Computed values

Task: estimate the DFT-r2SCAN result for the V_{Li}^0 defect (site 1 of 2) in GaAl2Li3O6 (C2/m, No. 12) (48-atom cell).
Answer: M_tot per cell 1 μ_B and maximum spin magnetic moment on a single atom 0.116 μ_B

Q: What does DFT-PBEsol give for a neutral Ga vacancy in Cu2GaScO4 (P-3m1) (32-atom cell)?
A: The M_tot per cell is 3 μ_B and the maximum spin magnetic moment on a single atom is 0.224 μ_B.

Q: What does DFT (LDA) give for the C_{N} defect (site 1 of 2) in BN (P-6m2, No. 187) (12.5% C)?
A: The M_tot per cell is 0.912 μ_B and the maximum spin magnetic moment on a single atom is 0.355 μ_B.

Q: What does DFT-HSE06 give for the Bi_{Pt} defect (next to 6 Se) in PtSSe (P3m1, No. 156) (1 in 8) (remark: doubtful)?
A: The M_tot per cell is 0.500 μ_B and the maximum spin magnetic moment on a single atom is 0.044 μ_B.

Task: estimate the DFT-HSE06 result for the V_{Se}^0 defect in ordered MoSSe0.5Te0.5 (P3m1, No. 156) (24-atom cell) (remark: doubtful).
Answer: M_tot per cell 0.500 μ_B and maximum spin magnetic moment on a single atom 0.210 μ_B

Q: What does DFT-PBEsol give for the In_{Si} defect (site 2 of 2) in Si3CO8 (C2, No. 5) (1 in 12)?
A: The M_tot per cell is 1 μ_B and the maximum spin magnetic moment on a single atom is 0.162 μ_B.

Task: estimate the DFT-r2SCAN result for the V_{Zn}^0 defect (site 1 of 2) in ordered Cd0.5Zn0.5O (P3m1, No. 156) (32-atom cell).
Answer: M_tot per cell 2 μ_B and maximum spin magnetic moment on a single atom 0.402 μ_B

Q: What does DFT-PBEsol give for the V_{Ga}^0 defect (site 1 of 2) in beta-Ga2Se3 (Cc, No. 9) (30-atom cell) (remark: doubtful: the moment doesn't fit the electron count, so bands are partly filled on this k-mesh)?
A: The M_tot per cell is 0.790 μ_B and the maximum spin magnetic moment on a single atom is 0.090 μ_B.

Task: estimate the PBE+D3(BJ) result for the V_{Si}^0 defect (6-fold site) in ordered Ge1.5Si1.5N4 (R-3m, No. 166) (28-atom cell).
Answer: M_tot per cell 3.933 μ_B and maximum spin magnetic moment on a single atom 0.196 μ_B

Q: What does r²SCAN+rVV10 give for a neutral Zr vacancy (site 2 of 3) in ZrSiC2 (P3m1) (36-atom cell) (remark: doubtful)?
A: The M_tot per cell is 0.483 μ_B and the maximum spin magnetic moment on a single atom is 0.080 μ_B.

Task: estimate the DFT-PBE result for the Mn_{Al} defect (site 1 of 2) in Al2Ga3InN6 (Cm, No. 8) (25% Mn).
Answer: M_tot per cell 4 μ_B and maximum spin magnetic moment on a single atom 3.085 μ_B

Task: estimate the r²SCAN+rVV10 result for the V_{S}^0 defect in MnS (R-3m, No. 166) (28-atom cell).
Answer: M_tot per cell 0.000 μ_B and maximum spin magnetic moment on a single atom 4.318 μ_B

Q: What does rSCAN give for the Sb_{Se} defect in ordered W0.5Mo0.5S1.5Se0.5 (R3m, No. 160) (under -1.5% of biaxial strain in the (0001) plane (on the ordered crystal's own axes), 1 in 4) (remark: doubtful: the moment doesn't fit the electron count, so bands are partly filled on this k-mesh)?
A: The M_tot per cell is 0.758 μ_B and the maximum spin magnetic moment on a single atom is 0.095 μ_B.

Q: What does DFT-r2SCAN give for Sb substituting for Se in Al2TeSe (P63mc) (1 in 8)?
A: The M_tot per cell is 1 μ_B and the maximum spin magnetic moment on a single atom is 0.174 μ_B.

Q: What does DFT-PBE give for the Bi_{Sn} defect in SnFeCu2S4 (Fmm2, No. 42) (1 in 4) (remark: doubtful)?
A: The M_tot per cell is 0.167 μ_B and the maximum spin magnetic moment on a single atom is 3.238 μ_B.

Q: What does DFT-PBEsol give for N substituting for O (site 2 of 3) in HfTi3O8 (Cmmm) (6.25% N)?
A: The M_tot per cell is 1 μ_B.